At the r2SCAN+SOC level, WMo2Ru3(11-20) (#187) (8.2 Å film) shows a work function of 4.19 eV.
At the r2SCAN+D3(BJ) level, a neutral Ge-site vacancy in Mg2AgGeTe4 (#121) (32-atom cell, from the pure elements) shows a formation energy of 0.05 eV.
At the r2SCAN+D3(BJ)-ATM+SOC level, YAgS2(001) (#12) (12.2 Å film) (remark: doubtful: it includes the strain energy of another functional's geometry) shows a surface energy of 1.21 J/m².
According to PET-OMat-S (machine-learned potential), La3NdTe4Cl4 (#107) has a transverse speed of sound in a polycrystal of 2.078 km/s and an elastic Debye temperature of 226.2 K.
According to r2SCAN meta-GGA, Sr2IrCoSi2 (#115) has a density of states within about 0.4 eV of the Fermi level of 0.495 states/eV per atom.
According to DFT (PBEsol), a neutral W-site vacancy in WPt6Ni (#123) (32-atom cell, from the pure elements) has a formation energy of 1.37 eV.
At the N12 level, a neutral Hf vacancy (site 1 of 6) in Hf6TiC5N2 (Cm) (42-atom cell) (remark: doubtful: the average over energy may be far from the value at the Fermi level itself, and can even change the other way) shows a density of states within about 0.4 eV of the Fermi level of 0.164 states/eV per atom.
According to vdW-DF-cx, Al replacing Ga in Y2Ir3Ga (#166) (1 in 4) has a density of states within about 0.4 eV of the Fermi level of 0.628 states/eV per atom.
According to HSEsol, VSn2(0001) (#181) (4.9 Å film) has a net magnetic moment of 1.17 μB per atom.
At the HISS level, BaMgBiH(11-20) (#156) (4.8 Å film) (remark: doubtful: it includes the strain energy of another functional's geometry) shows a surface energy of 0.61 J/m².
According to optB88-vdW, the (001) surface of CsRb4I5 (Immm) (13.0 Å film) has an ionization potential of 5.27 eV.
According to DFT (PBEsol), Y6AlSb2(10-10) (#189) (21.2 Å film) has a work function of 3.13 eV.